With r²SCAN, we obtain for the recoil ejection of Hf(NH2) from the surface of aminated monoclinic HfO2(001) with 3.8 bridging NH2 and 3.8 bridging OH per nm² (kick along the outward normal to the group Hf(NH2) as a whole with ligands that it shared with its neighbours, which has 5 Hf-O and 1 N-Hf bonds to the surface and whose Hf lies 2.15 Å below the highest atom, 1.06 nm² cell at 0 K) (remark: not checked against measurements) an unrelaxed binding energy of Hf(NH2) (cost of removal as a neutral unit, all atoms fixed) of 20.36 eV. With G0W0@ωB97X-D3(BJ)//ωB97X-D3(BJ), we obtain for gaseous Al(GeH3)Cl2 (name: dichloro(germyl)aluminium) (remark: not checked against measurements) an E_B of occupied level 8 (numbered from the HOMO, degenerate levels grouped) of 13.6 eV, an E_B of occupied level 9 (numbered from the HOMO, degenerate levels grouped) of 15.2 eV, an E_B of occupied level 10 (numbered from the HOMO, degenerate levels grouped) of 18.7 eV and an E_B of occupied level 11 (numbered from the HOMO, degenerate levels grouped) of 25.1 eV. With transition-state theory on ωB97M-V//r2SCAN+rVV10, we obtain for the reaction Ge-H* + InMe3 → Ge-Me* + InHMe2 (ligand's swap with surface hydrogen) on Ge(100)-(2×1) with H-Ge-Ge-H surface dimers (1.28 nm² cell) (remark: not checked against measurements) a common logarithm of the barrier-crossing frequency per free site, in s⁻¹, from the gas at 1 Torr and 100 °C of -13.0, a common logarithm of the barrier-crossing frequency per free site, in s⁻¹, from the gas at 1 Torr and 200 °C of -10.3, a common logarithm of the barrier-crossing frequency per free site, in s⁻¹, from the gas at 1 Torr and 300 °C of -8.5, a common logarithm of the barrier-crossing frequency per free site, in s⁻¹, from the gas at 1 Torr and 400 °C of -7.2, a log10 of the rate constant in s⁻¹ from the adsorbed state at 100 °C of -7.6 and a log10 of the rate constant in s⁻¹ from the adsorbed state at 200 °C of -3.4. Calculations on a bilayer of boron phosphide on WSSe (Se-W-S from the bottom) in AbA Bc stacking (sites lettered from the bottom, anions in capitals, strained to a common lattice) with rev-vdW-DF2 (remark: not checked against measurements; sensitive to the choice of valence shells) yield an interlayer distance between facing atomic planes of 3.279 angstrom. Calculations on Br incorporated on the Te sublattice (Br_Te) in α-Sb2Te3 (on the 3a site with 6 Sb neighbours at a mean 3.17 Å) with r2SCAN+rVV10 with HSE06 band edges + a hydrogenic model with r2SCAN's band mass (remark: an unsure finite-size correction; spin-orbit coupling matters here, and is left out; this method missed its lab check) yield a (+/0) CTL above the VBM of 0.43 eV and a donor ionization energy (+/0) of 0.00 eV. Calculations on the aqueous cleavage of the In-N bond of In(OH)2(H2O)-NHIn(OH)2(H2O) (a cluster model of InN) by F⁻ (3 further explicit waters, etchant at 1 mol/L, a path on which the metal first binds the new group) with r2SCAN-D4/SMD//B3LYP-D4 (remark: this method missed its lab check; the metal has fewer neighbors than in many solids, so may react far more easily than its film; the metal may hold too few waters; ωB97M-V's barriers on metals are below measured ones; forms with a further bridge, which can be much lower, were left out) yield a Gibbs free energy barrier at 25 °C (largest rise from the reactants or any preceding minimum) of 60.8 kJ/mol and a lg(k/s⁻¹) per bond from Eyring theory at 25 °C and c(etchant) = 1 mol/L of 2.1. With HISS, we obtain for the Si-vacancy pair (Si_As–V_Ga) in zinc-blende GaAs (net spin 0 μB at charge 0 and 1 μB at charge -1) (remark: it has rearranged away from the named sites; the same atoms are lower as another defect; one charge is never the lowest (negative U); one vibration describes it poorly; such values missed their lab check) an effective vibrational quantum ħΩ at charge 0 along the generalized coordinate Q between charge states 0 and -1 of 22 meV, a S_HR in charge state -1, from the geometry of charge state 0 of 43, an effective vibrational quantum ħΩ at charge -1 along the generalized coordinate Q between charge states 0 and -1 of 20 meV and a luminescence band width at 0 K for capture of an electron by the defect with charge 0 of 0.11 eV. Calculations on a single Co adatom on the Cu(100) surface whose outermost layer is one-quarter Ru with r2SCAN+rVV10 (remark: not checked against measurements; the program warned about an electronic state; the slab's magnetism may be an artefact; the added element's arrangement is assumed) yield a lowest hopping diffusion barrier of 0.715 eV.